First-principles data

compound	system	method	remark	result
gas-phase ligand-exchange reaction NbBr5 + SiH2I2 → NbBr4I + SiH2BrI	-	transition-state theory with Eckart tunneling on ωB97M-V//ωB97X-D3(BJ)	not checked against measurements	log10 P_rxn (per collision, T = 100 °C, high-pressure limit) -15.6; log10 P_rxn (per collision, T = 200 °C, high-pressure limit) -13.7; log10 P_rxn (per collision, T = 300 °C, high-pressure limit) -12.4; log10 P_rxn (per collision, T = 400 °C, high-pressure limit) -11.5
bimolecular oxidative-addition reaction between RhCl3(g) and Si2H6(g) producing Rh(SiH3)2Cl3(g)	-	transition-state theory with Eckart tunneling on ωB97M-V//ωB97X-D3(BJ)	this method missed its lab check on rates; in ωB97M-V at 300 °C it's limited by collisions, so only an upper bound; a ground state's spin is unsure; one step's saddle wasn't found in DFT; needs a change of spin, so may be far slower; overstated, as the saddle lies below the reactants; may be far slower at low pressure; a path in another spin may be far faster	log10 of the fraction of collisions that react via the triplet pathway at 100 °C in the high-pressure limit 0.0; log10 of the fraction of collisions that react via the triplet pathway at 200 °C in the high-pressure limit 0.0; log10 of the fraction of collisions that react via the triplet pathway at 300 °C in the high-pressure limit 0.0; log10 of the fraction of collisions that react via the triplet pathway at 400 °C in the high-pressure limit -0.1
gas-phase ligand-exchange reaction BBr3 + SiCl(CH3)3 → BBr2Cl + SiBr(CH3)3	-	transition-state theory with Eckart tunneling on ωB97M-V//ωB97X-D3(BJ)	not checked against measurements	log10 P_rxn (per collision, T = 100 °C, high-pressure limit) -19.4; log10 P_rxn (per collision, T = 200 °C, high-pressure limit) -16.6; log10 P_rxn (per collision, T = 300 °C, high-pressure limit) -14.7; log10 P_rxn (per collision, T = 400 °C, high-pressure limit) -13.3
the gas-phase protolysis Ti(CH3O)3Cl + CH3OH → Ti(CH3O)4 + HCl	-	transition-state theory with Eckart tunneling on ωB97M-V//ωB97X-D3(BJ)	this method missed its lab check on rates	log10 P_rxn (per collision, T = 100 °C, high-pressure limit) -6.6; log10 P_rxn (per collision, T = 200 °C, high-pressure limit) -6.3; log10 P_rxn (per collision, T = 300 °C, high-pressure limit) -6.1; log10 P_rxn (per collision, T = 400 °C, high-pressure limit) -5.9
gas-phase ligand exchange Sb(N(CH3)2)3 + Zn(C2H5)2 → Sb(N(CH3)2)2(C2H5) + Zn(N(CH3)2)(C2H5)	-	transition-state theory with Eckart tunneling on ωB97M-V//ωB97X-D3(BJ)	not checked against measurements	log10 P_rxn (per collision, T = 100 °C, high-pressure limit) -14.1; log10 P_rxn (per collision, T = 200 °C, high-pressure limit) -12.8; log10 P_rxn (per collision, T = 300 °C, high-pressure limit) -11.8; log10 P_rxn (per collision, T = 400 °C, high-pressure limit) -11.1
gas-phase abstraction Rh(EtCp)(chd) + CH3 → Rh(cyclo[C(CH2CH2)CHCHCHCH])(chd) + CH4	chd: 1,3-cyclohexadiene	transition-state theory with Eckart tunneling on ωB97M-V//ωB97X-D3(BJ)	not checked against measurements	log10 P_rxn (per collision, T = 100 °C, high-pressure limit) -11.1; log10 P_rxn (per collision, T = 200 °C, high-pressure limit) -9.9; log10 P_rxn (per collision, T = 300 °C, high-pressure limit) -9.0; log10 P_rxn (per collision, T = 400 °C, high-pressure limit) -8.4
reaction of GeH2(OH)2 with H2O to form GeH(OH)3 and H2 in the gas phase	-	transition-state theory with Eckart tunneling on ωB97M-V//ωB97X-D3(BJ)	this method missed its lab check on rates	log10 P_rxn (per collision, T = 100 °C, high-pressure limit) -25.0; log10 P_rxn (per collision, T = 200 °C, high-pressure limit) -20.8; log10 P_rxn (per collision, T = 300 °C, high-pressure limit) -18.0; log10 P_rxn (per collision, T = 400 °C, high-pressure limit) -16.0
bimolecular oxidative-addition reaction between PtCl2(CO)2(g) and HF(g) producing PtHCl2F(CO)2(g)	-	transition-state theory with Eckart tunneling on ωB97M-V//ωB97X-D3(BJ)	this method missed its lab check on rates; a far lower saddle may exist; may be far slower at low pressure	log10 P_rxn (per collision, T = 100 °C, high-pressure limit) -45.4; log10 P_rxn (per collision, T = 200 °C, high-pressure limit) -36.7; log10 P_rxn (per collision, T = 300 °C, high-pressure limit) -30.9; log10 P_rxn (per collision, T = 400 °C, high-pressure limit) -26.8
the gas-phase oxidative addition Rh(hfac)(CO)2 + Si2H6 → Rh(SiH3)2(hfac)(CO)2	hfac: hexafluoroacetylacetonate	transition-state theory with Eckart tunneling on ωB97M-V//ωB97X-D3(BJ)	this method missed its lab check on rates; may be far slower at low pressure	log10 P_rxn (per collision, T = 100 °C, high-pressure limit) -15.0; log10 P_rxn (per collision, T = 200 °C, high-pressure limit) -13.0; log10 P_rxn (per collision, T = 300 °C, high-pressure limit) -11.7; log10 P_rxn (per collision, T = 400 °C, high-pressure limit) -10.7
gas-phase reaction Hf(CH3O)3Cp + SiH3OH → Hf(OSiH3)(CH3O)2Cp + CH3OH	second reactant: a molecular model of a lone silanol, in its smallest model; surface modeled: silica	transition-state theory with Eckart tunneling on ωB97M-V//ωB97X-D3(BJ)	not checked against measurements; overstated, as the saddle lies below the reactants	log10 P_rxn (per collision, T = 100 °C, high-pressure limit) -2.8
the gas-phase protolysis TiFI3 + HF → TiF2I2 + HI	-	transition-state theory with Eckart tunneling on ωB97M-V//ωB97X-D3(BJ)	this method missed its lab check on rates	log10 P_rxn (per collision, T = 100 °C, high-pressure limit) -7.9; log10 P_rxn (per collision, T = 200 °C, high-pressure limit) -6.9; log10 P_rxn (per collision, T = 300 °C, high-pressure limit) -6.3; log10 P_rxn (per collision, T = 400 °C, high-pressure limit) -5.8
the gas-phase ligand exchange Ni(tmeda)Cl2 + SiH2I2 → Ni(tmeda)ClI + SiH2ClI	tmeda: tetramethylethylenediamine	transition-state theory with Eckart tunneling on ωB97M-V//ωB97X-D3(BJ)	not checked against measurements	log10 P_rxn (per collision, T = 100 °C, high-pressure limit) -11.9; log10 P_rxn (per collision, T = 200 °C, high-pressure limit) -10.9; log10 P_rxn (per collision, T = 300 °C, high-pressure limit) -10.3; log10 P_rxn (per collision, T = 400 °C, high-pressure limit) -9.8
gas-phase ligand-exchange reaction TaH2I3 + AlH3 → TaH3I2 + AlH2I	-	transition-state theory with Eckart tunneling on ωB97M-V//ωB97X-D3(BJ)	not checked against measurements; in ωB97M-V at 300 °C it's limited by collisions, so only an upper bound; overstated, as the saddle lies below the reactants; the pair may be trapped as a complex	log10 P_rxn (per collision, T = 100 °C, high-pressure limit) 0.0; log10 P_rxn (per collision, T = 200 °C, high-pressure limit) 0.0; log10 P_rxn (per collision, T = 300 °C, high-pressure limit) 0.0; log10 P_rxn (per collision, T = 400 °C, high-pressure limit) 0.0
reaction of InHCl2 with H2 to form InH2Cl and HCl in the gas phase	-	transition-state theory with Eckart tunneling on ωB97M-V//ωB97X-D3(BJ)	this method missed its lab check on rates	log10 P_rxn (per collision, T = 100 °C, high-pressure limit) -20.6; log10 P_rxn (per collision, T = 200 °C, high-pressure limit) -16.9; log10 P_rxn (per collision, T = 300 °C, high-pressure limit) -14.5; log10 P_rxn (per collision, T = 400 °C, high-pressure limit) -12.8
gas-phase protolysis Sc(Me-amd)Cp2 + N2H4 → Sc(NH2NH)Cp2 + HMe-amd	HMe-amd: N,N'-dimethylacetamidine, Me-amd: N,N'-dimethylacetamidinate	transition-state theory with Eckart tunneling on ωB97M-V//ωB97X-D3(BJ)	this method missed its lab check on rates; overstated, as the saddle lies below the reactants	log10 P_rxn (per collision, T = 100 °C, high-pressure limit) -8.9; log10 P_rxn (per collision, T = 200 °C, high-pressure limit) -6.9; log10 P_rxn (per collision, T = 300 °C, high-pressure limit) -6.3; log10 P_rxn (per collision, T = 400 °C, high-pressure limit) -6.3
reaction of Ga(CH3O)(CH3)2 with CH3OH to form Ga(CH3O)2(CH3) and CH4 in the gas phase	-	transition-state theory with Eckart tunneling on ωB97M-V//ωB97X-D3(BJ)	this method missed its lab check on rates	log10 P_rxn (per collision, T = 100 °C, high-pressure limit) -12.2; log10 P_rxn (per collision, T = 200 °C, high-pressure limit) -10.8; log10 P_rxn (per collision, T = 300 °C, high-pressure limit) -9.9; log10 P_rxn (per collision, T = 400 °C, high-pressure limit) -9.2